DFT results

| Compound | System | Functional | Remark | Adsorption energy before reaction (negative if bound) [eV] | Reaction energy (from the separated reactants to the separated products) [eV] | Reaction energy (from the separated reactants to the adsorbed products, before desorption) [eV] | Desorption energy of the gaseous product [eV] |
|---|---|---|---|---|---|---|---|
| α-cristobalite SiO2(101) with 4.9 single silanols per nm² | reaction O-In(NMe2)2* + NH3 → O-In(NH2)(NMe2)* + HNMe2 (co-reactant's ligand exchange; following O-H* + In(NMe2)3 → O-In(NMe2)2* + HNMe2; the grafted In is bonded to one O and one OH of the surface), 1.63 nm² cell | HSE06-D3(BJ)//r²SCAN+rVV10 with a ωB97M-V cluster correction | not checked against measurements; the starting surface has a lower form | -0.87 | 0.73 | -0.59 | 1.32 |